We ran GGA-PBEsol on tetragonal ordered FeSn0.5Si0.5 (P4/mmm) (at the lattice parameters of Fe2GaSi) and found that its average distance from each atom to its closest neighbor is 2.371 Å and its average of the 14 shortest interatomic distances from the Sn site is 2.638 Å.
When tetragonal ordered Hf0.5Ti0.5O2 (P-421m) ((001) biaxial strain, ε∥ = +1.6%, ε⊥ = 0) is calculated with GGA-PBEsol, the average distance from each atom to its closest neighbor is 1.976 Å, the shortest Ti nearest-neighbour distance is 1.935 Å and the distance from titanium to the furthest atom in its first coordination sphere is 2.051 Å.
We ran r²SCAN on cubic Bi1 O3 V1 (Pm-3m) (at the lattice parameters of AlBiO3) and found that its average distance from each atom to its closest neighbor is 2.034 Å and its average of the 6 shortest interatomic distances from the V site is 1.879 Å.
When hexagonal Ca3 Ga3 Ge2 Pd1 (P-62m) ((0001) biaxial strain, ε∥ = +3%, ε⊥ = 0) is calculated with r²SCAN, the average distance from each atom to its closest neighbor is 2.851 Å, the shortest Ca nearest-neighbour distance is 3.012 Å and the distance from calcium to the furthest atom in its first coordination sphere is 3.723 Å.
When TaPt4S7Se3 (P3m1) (+2.25% shear strain between [1-100] and [0001]) is calculated with r²SCAN+D3(BJ), the average distance from each atom to its closest neighbor is 2.431 Å, the shortest Se nearest-neighbour distance is 2.471 Å and the distance from selenium to the furthest atom in its first coordination sphere is 2.615 Å.
When orthorhombic Ni1 O4 Zn2 (Imma) ((010) biaxial strain, ε∥ = -2.25%, ε⊥ = 0) is calculated with r²SCAN, the average distance from each atom to its closest neighbor is 1.891 Å, the shortest Ni nearest-neighbour distance is 1.847 Å and the distance from nickel to the furthest atom in its first coordination sphere is 1.907 Å.
We ran r²SCAN on Ta2Cr3C2N3 (P3m1) (-2.25% biaxial strain in the (0001) plane, other dimensions held) and found that its average distance from each atom to its closest neighbor is 2.052 Å, its shortest Ta nearest-neighbour distance is 2.186 Å and its distance from tantalum to the furthest atom in its first coordination sphere is 2.223 Å.
We ran r²SCAN on orthorhombic Ge1 O4 Ti1 (Cmmm) (at the lattice parameters of SnGeO4) and found that its average distance from each atom to its closest neighbor is 1.959 Å and its average of the 6 shortest interatomic distances from the Ti site is 2.003 Å.
We ran r²SCAN on Bi2TeO6 (Cmce) (-3% biaxial strain in the (100) plane, other dimensions held) and found that its average distance from each atom to its closest neighbor is 2.043 Å, its shortest O nearest-neighbour distance is 1.856 Å and its distance from oxygen to the furthest atom in its first coordination sphere is 2.294 Å.
We ran GGA-PBEsol on ScMnSi (Pnma) (on the lattice of ScMnGe) and found that its average distance from each atom to its closest neighbor is 2.535 Å and its average of the 9 shortest interatomic distances from the Si site is 2.639 Å.
When orthorhombic As3 Ga7 N3 Sb1 (Imm2) (uniaxial [100] strain of +2%, laterally clamped) is calculated with r²SCAN, the average distance from each atom to its closest neighbor is 2.233 Å, the shortest As nearest-neighbour distance is 2.394 Å and the distance from arsenic to the furthest atom in its first coordination sphere is 2.401 Å.
We ran r²SCAN on Mo5Cr (C2/m) (+1% uniaxial strain along [010], other dimensions held) and found that its average distance from each atom to its closest neighbor is 2.678 Å, its shortest Cr nearest-neighbour distance is 2.669 Å and its distance from chromium to the furthest atom in its first coordination sphere is 2.681 Å.
When rhombohedral Al3 Au1 Nb2 (R-3m) (at the lattice parameters of Nb2NiAl3) is calculated with r²SCAN, the average distance from each atom to its closest neighbor is 2.579 Å and the average of the 6 shortest interatomic distances from the Au site is 2.457 Å.
We ran r²SCAN on hexagonal Co1 Mn1 P1 (P-62m) (at the lattice parameters of MnRhP) and found that its average distance from each atom to its closest neighbor is 2.430 Å and its average of the 4 shortest interatomic distances from the Co site is 2.375 Å.
When TaW4Co4 (I4/mmm) (on the lattice of TaW4Mo4) is calculated with r²SCAN, the average distance from each atom to its closest neighbor is 2.732 Å and the average of the 8 shortest interatomic distances from the Co site is 2.745 Å.
When rhombohedral ordered Cd0.375Zn0.625Se0.5Te0.5 (R3m) (uniaxial [0001] strain of -2.25%, laterally clamped) is calculated with r²SCAN, the average distance from each atom to its closest neighbor is 2.552 Å, the shortest Te nearest-neighbour distance is 2.596 Å and the distance from tellurium to the furthest atom in its first coordination sphere is 2.789 Å.